PtSiS, film with its surfaces parallel to the (100) planes, about 9 Å thick, with tellurium in place of the outermost sulfur by N12-SX → electron affinity (EA) 4.19 eV